* Bi single atom on defective free-standing 1H-TaS2 monolayer with one missing Ta atom, at the transition state for passing through: rev-vdW-DF2 d⊥ from the sheet mid-plane 1.47 Å, atoms-in-molecules (AIM) charge on Bi 1.14 e, μ_Bi (Hirshfeld) 0.00 μB, net spin moment 0 μB, d_min(Bi–S) 2.57 Å, energy required to deform the sheet 1.77 eV
* one Cu atom on free-standing monolayer h-BN with a single B vacancy, at 6% biaxial tension, at the transition state for passing through: r²SCAN+rVV10 d⊥ from the sheet mid-plane 0.00 Å, atoms-in-molecules (AIM) charge on Cu 1.03 e, μ_Cu (Hirshfeld) 0.81 μB, net spin moment 2 μB, d_min(Cu–N) 1.83 Å, energy required to deform the sheet 0.24 eV
* single Ti adatom on a free-standing pristine 1H-WSe2 monolayer, at the transition state for passing through: r²SCAN+rVV10 (remark: the highest hop lies on one face, not in the crossing) d⊥ from the sheet mid-plane 2.36 Å, atoms-in-molecules (AIM) charge on Ti 1.27 e, μ_Ti (Hirshfeld) 1.17 μB, net spin moment 2 μB, d_min(Ti–Se) 2.26 Å, d_min(Ti–W) 2.62 Å
* one Ru atom on suspended graphene with a hexa-vacancy comprising one hexagonal ring, where it lands: r²SCAN+rVV10 (remark: this method missed its lab check) d⊥ from the sheet mid-plane 0.00 Å
* single nickel adatom on suspended monolayer ZrS2 (1T polytype) without defects, where it lands: r²SCAN+rVV10 (remark: this method missed its lab check) d⊥ from the sheet mid-plane 1.81 Å
* Mg adatom on substrate-free graphene with a 5/7-ring tilt grain boundary of misorientation 21.8°, where it lands: r²SCAN+rVV10 (remark: this method missed its lab check) d⊥ from the sheet mid-plane 1.94 Å
* one Ag atom on free-standing pristine monolayer GaSe, where it lands: r²SCAN+rVV10 (remark: this method missed its lab check) d⊥ from the sheet mid-plane 4.27 Å
* one Ta atom on free-standing monolayer 1H-WSe2 with a vacancy of one W and all its six Se neighbours, where it lands: r²SCAN+rVV10 (remark: this method missed its lab check) d⊥ from the sheet mid-plane 0.56 Å
* single Mo adatom on a free-standing pristine InSe monolayer, at its deepest site: r²SCAN+rVV10 d⊥ from the sheet mid-plane 0.00 Å, atoms-in-molecules (AIM) charge on Mo 0.12 e, μ_Mo (Hirshfeld) 1.54 μB, net spin moment 2 μB, d_min(Mo–In) 2.76 Å
* Zr adatom on free-standing graphene with a divacancy having 4 edge C atoms substituted by O, at the transition state for passing through: r²SCAN+rVV10 d⊥ from the sheet mid-plane 1.23 Å, atoms-in-molecules (AIM) charge on Zr 2.20 e, μ_Zr (Hirshfeld) 0.00 μB, net spin moment 0 μB, d_min(Zr–O) 1.91 Å, d_min(Zr–C) 2.13 Å
* Zr adatom on a free-standing 1H-WS2 monolayer with a V_S2 column vacancy (top and bottom S of the same column missing), at the transition state for passing through: r²SCAN+rVV10 d⊥ from the sheet mid-plane 0.00 Å, atoms-in-molecules (AIM) charge on Zr 1.27 e, μ_Zr (Hirshfeld) 0.00 μB, net spin moment 0 μB, d_min(Zr–W) 2.42 Å, d_min(Zr–S) 2.74 Å
* one Co atom on free-standing monolayer 1H-MoSe2 with two Se vacancies, one in each face and as close as they can be, at the transition state for passing through: r²SCAN+rVV10 d⊥ from the sheet mid-plane 0.00 Å, atoms-in-molecules (AIM) charge on Co -0.37 e, μ_Co (Hirshfeld) 1.23 μB, net spin moment 1 μB, d_min(Co–Mo) 2.19 Å, energy required to deform the sheet 2.60 eV